At the r2SCAN, static, by perturbation theory level, LiGaSnSe4 in I-4 shows a powder-averaged static SHG coefficient of 35.26 pm/V and a largest static nonlinear optical coefficient d for parallel polarisations of 48.17 pm/V.
At the r2SCAN, static, by perturbation theory level, barium trisulfide in P4̄2₁m, tetragonal shows a powder-averaged static SHG coefficient of 1.94 pm/V and a largest static nonlinear optical coefficient d for parallel polarisations of 2.65 pm/V.
According to r2SCAN, static, by perturbation theory, SrMgH₄ in Cmc2₁, orthorhombic has a powder-averaged static SHG coefficient of 1.68 pm/V and a largest static nonlinear optical coefficient d for parallel polarisations of 3.85 pm/V.
According to r2SCAN, static, by perturbation theory, Mg₂AlSbTe₂ in Imm2, orthorhombic has a powder-averaged static SHG coefficient of 21.43 pm/V and a largest static nonlinear optical coefficient d for parallel polarisations of 31.34 pm/V.